{"compound": "TaNbW2S8", "space_group": "P3m1", "system": "neutral W vacancy (site 1 of 2), 36-atom cell", "method": "rev-vdW-DF2", "density of states within about 0.4 eV of the Fermi level [states/eV per atom]": 0.416}